* CsAuBr₆ (#148): GGA-PBEsol calculated smallest direct gap 0.687 eV
* CaGa$_2$TiO$_6$ (R3, #146): HSE calculated smallest direct gap 5.024 eV